DFT results

Compound, System, Functional, Remark, Desorption energy of the etch product [eV]
α-AlF3(01-12) (CN = 5 site), "reaction Al(py)2* + 3 F* → Al vacancy + AlF3(py)2(g) (py = pyridine) at a top Al atom (originally bonded to 5 F), periodic surface cell, 1.92 nm² in area", ωB97M-V//r2SCAN+rVV10, not checked against measurements; a state may be metastable, 4.16
clean (10-10) facet of wurtzite-structure ZnO, "reaction ZnCl2(TMEDA)* + 2 H* (on O) → Zn vacancy holding 2 H + ZnCl2(TMEDA)(g) (TMEDA = tetramethylethylenediamine) at a top Zn atom (originally bonded to 3 O), periodic surface cell, 1.34 nm² in area", RPBE//r2SCAN+rVV10, not checked against measurements; a state may be metastable, 0.56